Calculated properties

formula & space group & functional & remark & energy of formation [eV/atom] \\
\hline
ordered Zr0.5Ti1.5Ni2InSb & C2, #5 & r²SCAN+rVV10 & doubtful: it includes the strain energy of another functional's geometry & -0.59 \\